LDA run on (110) orthorhombic NiPdSi₂ surface in Pmm2, No. 25, 4.6 Å slab (remark: doubtful: it includes the strain energy of another functional's geometry) finished: surface energy γ = 1.17 J/m2